Simulation summary

diamond (C), copper substitutional (CuC), total spin moment of 2 μB in the +1 charge state and 3 μB in the 0 charge state by r²SCAN (remark: the spin is unsure; such values missed their lab check) => ΔE_rel at q = +1, initial geometry q = 0 0.13 eV, HR factor, q = +1, starting at the q = 0 geometry 2.7, effective phonon energy at charge +1, +1/0 configuration coordinate 47 meV, ΔE_rel at q = 0, initial geometry q = +1 0.15 eV, HR factor, q = 0, starting at the q = +1 geometry 3.0, effective phonon energy at charge 0, +1/0 configuration coordinate 48 meV